Simulation summary

Formula; Space group; Method; Result
NaLi2Sb; F-43m; DFT (r2SCAN); "volumetric mass density 3.12 g/cm3; E_compound − E_competing phases 119 meV per atom; atomisation energy per atom 2.27 eV/atom"
SrSiN2; I-42d; r²SCAN+rVV10; "volumetric mass density 4.58 g/cm3; E_compound − E_competing phases 52 meV per atom; atomisation energy per atom 5.49 eV/atom"
strontium mercury carbide SrHgC4; P6/mmm; r²SCAN+rVV10; "volumetric mass density 5.96 g/cm3; E_compound − E_competing phases -22 meV per atom; atomisation energy per atom 5.81 eV/atom; total DOS at the Fermi energy 0.27 per eV per atom"
BeB2C2; Pmm2; DFT (r2SCAN); "volumetric mass density 2.30 g/cm3; E_compound − E_competing phases 170 meV per atom; atomisation energy per atom 6.26 eV/atom; total DOS at the Fermi energy 0.08 per eV per atom"